Simulation summary

crystal, space group, system, expt., functional, result
ScIn2GaO6, #187, at 8 GPa, -, PBE, lattice constant a 3.381 Å; lattice constant c 12.19 Å; density 6.058 g/cm³; mean distance to the nearest neighbour 2.027 Å; shortest distance from In to its first shell of neighbours 2.198 Å; longest distance from In to its first shell of neighbours 2.215 Å
Pb2CO3Br2, #127, at 2.5 GPa, "Pb2CO3Br2 (phase not stated) at ambient pressure: density = 6.55 g/cm³ (single crystal, 288 K, synthetic tetragonal crystals, specific gravity); Pb2CO3Br2 (phosgenite type, P4/mbm) at ambient pressure: a = 8.354, c = 9.074 Å", r2SCAN, lattice constant a 8.227 Å; lattice constant c 9.000 Å; density 6.916 g/cm³; mean distance to the nearest neighbour 2.013 Å; shortest distance from Br to its first shell of neighbours 3.098 Å; longest distance from Br to its first shell of neighbours 3.949 Å